When the etch step (*O)SiF3 + HF(g) + HF(g) → *OH + HF(g) + SiF4(g) (HF breaking the last Si-O back bond, with a second HF as the proton's relay; once the site has reacted with 2 HF) on amorphous SiO2 terminated with free OH groups at 1.4 per nm² (at the Si that starts bonded to F at 1.56, F at 1.57, F at 1.58 and O at 1.59 Å, whose 1.59 Å bond breaks, 1.45 nm² cell) is calculated with transition-state theory on HSE06-D3(BJ)//r²SCAN+rVV10 with a ωB97M-V cluster correction (remark: r2SCAN+rVV10 missed its lab check on barriers; a lower path may exist; one patch of a glass that a learned potential made; one site of one small amorphous model; the barrier may be largely the molecule's release from another site; the surface is metastable, as it has a lower form), the base-10 logarithm of the first-order rate constant in s⁻¹ for reaction of the adsorbed reactant at 25 °C is -12.4, the base-10 logarithm of the first-order rate constant in s⁻¹ for reaction of the adsorbed reactant at 250 °C is -1.8 and the base-10 logarithm of the first-order rate constant in s⁻¹ for reaction of the adsorbed reactant at 600 °C is 3.8.